With rev-vdW-DF2, we obtain for the step in which adsorbed MoO(OH)Cl2 and adsorbed H react to give adsorbed MoOCl2 and adsorbed H2O on Mo(321) (remark: this method puts whole depositions too far uphill) an energy change of the surface reaction, each species adsorbed on its own of 1.26 eV.

Calculations on aqueous Si(OH)3-OAl(OH)3⁻ (before any attack on the bond shown by the dash) with B3LYP-D4/C-PCM (remark: continuum solvation is poor at so high a charge) yield a r(Si–O_leaving) of 1.606 Å.

Calculations on C incorporated on the B sublattice in zinc blende BP (F-43m, cubic) (charge +1, no free-carrier scattering, 1e20 defects/cm³) with r2SCAN + T-matrix and Boltzmann transport (remark: this method missed its lab check on dopants that give free carriers) yield an average phonon-defect scattering rate at 1.5 THz of 0.0010 ns⁻¹, an average phonon-defect scattering rate at 2 THz of 0.0035 ns⁻¹, an average phonon-defect scattering rate at 3 THz of 0.020 ns⁻¹, an average phonon-defect scattering rate at 4 THz of 0.078 ns⁻¹, an average phonon-defect scattering rate at 6 THz of 0.64 ns⁻¹ and an average phonon-defect scattering rate at 8 THz of 3.9 ns⁻¹.

With r2SCAN+rVV10, we obtain for a polar o-phase (Pca21) Hf0.5Zr0.5O2 (010) film with 2 layers of metal ions and vacuum on both sides (polar axis c, Hf and Zr in alternate planes, with 2 × (O replaced by 2 F) on each face per 27 Å² cell) (remark: the same calculation in HSE06 missed its lab check; it may have no barrier to the lower form; only metastable; the k-mesh can miss a band edge) a bulk-referenced ionization potential (average of the two surfaces) of 9.95 eV.

Calculations on defect-pyrochlore CaZrO3 (stress-free) with DFT (PBEsol) (remark: not checked against measurements; the defect-pyrochlore cell is probably only metastable; the defect-pyrochlore cell's phonons weren't tested) yield a relative phase energy E − E(perovskite) of 1705.3 meV per formula unit.

With r2SCAN+rVV10, we obtain for wurtzite AlN with Zn on 25% of the cation sites and Zr on 25% of the cation sites (stress-free, one quasi-random Al24Zn12Zr12N48 cell, lowest unconstrained path found for polarization reversal in 48 formula units) (remark: not checked against measurements) an activation barrier for ferroelectric switching of 61.3 meV per formula unit.

With r2SCAN ΔSCF, we obtain for C on N's site next to P on Si's site in beta-Si3N4 (P63/m) (charge 0, on the N site with 3 Si at 1.73 to 1.74 Å, atom: N with 1 P at 1.69 Å and 2 Si at 1.76 to 1.78 Å, 1.7 Å from the defect) (remark: such values missed their lab check) a nitrogen 1s core-electron binding energy minus its value at the same site in the defect-free lattice of 0.64 eV, a N 1s core-level binding energy shift relative to the average over N sites in the perfect crystal of 0.74 eV, a N 1s initial-state CLS vs. the equivalent site in defect-free bulk of 0.75 eV and a core-hole screening component of the nitrogen 1s XPS chemical shift vs. the same crystallographic site in the defect-free crystal of -0.11 eV.

With r2SCAN + a Boltzmann size-effect model, we obtain for Ta2Be (I4/mcm, tetragonal) ((101) top surface, current in that plane and perpendicular to [11-1], single crystal with fully diffuse surfaces) (remark: not checked against measurements; its bulk resistivity comes from a calculation that missed its lab check) a ρ_film (5 nm, 295 K) of 47.8 μΩ cm, a ρ_film (10 nm, 295 K) of 40.6 μΩ cm and a ρ_film (20 nm, 295 K) of 37.1 μΩ cm.

With DFT (r2SCAN), we obtain for glide on (111) with slip vector 1/2[1-10] in CdTe (F-43m, cubic) (in the shuffle set, with 10×10²⁰ free holes per cm³) (remark: not checked against measurements) a γ_usf, relaxed parallel as well as perpendicular to the slip plane of 390 mJ/m² and a u_max/u_slip on the γ-line, relaxed both normal to the plane and sideways of 0.5.

With rev-vdW-DF2, we obtain for the reaction SiH4* + Br* → SiH3* + HBr* on Si-terminated ZrSi2(021) (axes c < a < b) (remark: a lower path, on which other bonds change too, may exist) a dTS(Si-H), breaking bond of 1.94 Å, a H···Br distance in the TS geometry (bond making) of 1.64 Å, a magnitude of the imaginary vibrational wavenumber at the saddle point, slab kept rigid of 426 cm⁻¹, a net charge on the adsorbate at the saddle point (Bader partitioning) of -0.25 e and an E_ZPE(TS) − E_ZPE(IS) of -0.13 eV.

With DFT (PBEsol), we obtain for P21/c ZrO2 with 18.8% of the cations replaced by La, charge-balanced by O vacancies at 4.69% site concentration (stress-free, one quasi-random Zr26La6O61 cell) an εr^S (static, mean) of 22.1, a smallest eigenvalue of the static εr tensor at zero strain change of 19.5, a second-largest principal static permittivity at constant strain of 22.6 and a maximum principal value of the clamped static dielectric tensor (constant strain) of 24.3.

With ωB97M-V/SMD//B3LYP-D4, we obtain for the breaking of the Si-O bond in a cluster model of SiO2, SiF3-OSi(OSiH3)3, on reaction with HF2⁻ in the aqueous phase (3 further explicit waters, etchant at 1 mol/L, associative path) (remark: this method missed its lab check) a ΔEel(separated reactants → reactant complex) of -36.5 kJ mol⁻¹, a first-intermediate (adduct) electronic energy relative to the free reactants of -111.8 kJ mol⁻¹, an electronic energy of the second transition state relative to the separated reactants (Si-F forms and H transfer) of -93.7 kJ/mol, a ΔE_elec of INT2 (adduct) vs. separated reactants of -128.4 kJ mol⁻¹, a ΔE(TS3, H transfer) relative to isolated reactants of -129.1 kJ mol⁻¹ and an electronic energy of adduct INT3 minus the sum of the electronic energies of the isolated reactants of -134.2 kJ mol⁻¹.